Ag4IrPtNi2Al8 in Fmm2
functional: DFT (PBEsol)
density of states within about 0.4 eV of the Fermi energy: 0.309 states/eV per atom